amorphous InGaZnO4 (cooled at 270 K/ps), O atom (neighbours Ga at 1.84 Å (which has 4 O), Zn at 1.94 Å (4 O), Zn at 1.97 Å (4 O), In at 2.52 Å (6 O)), defect-free, quenched sample 5, 1 eV broadening, energy scale calibrated to ZnO's measured peak
functional: LAK with a full core hole on r²SCAN geometries
remark: not checked against measurements; a learned potential made the glass
σ_peak (O K-edge absorption, 1st of 2 peaks): 1.41 Mb
X-ray absorption cross-section σ at the 2nd of 2 O K-edge peaks: 0.37 Mb

a-In–Ga–Zn–O with cation ratio In:Ga:Zn = 2:1:3, O atom (of a hydroxyl; neighbours Ga at 2.02 Å (which has 6 O), Zn at 2.08 Å (4 O); H at 0.987 Å; 0.99 Å from the defect) at interstitial H (charge +1; as a hydroxyl; nearest metals Zn at 2.3 Å, Ga at 2.5 Å, Ga at 2.6 Å, In at 2.6 Å and In at 2.9 Å), 1 eV smearing, energy calibration from the experimental ZnO peak position
functional: r²SCAN with a full core hole
remark: not checked against measurements; a learned potential made the glass
σ_peak (O K-edge absorption, 1st of 2 peaks): 1.48 Mb
X-ray absorption cross-section σ at the 2nd of 2 O K-edge peaks: 0.92 Mb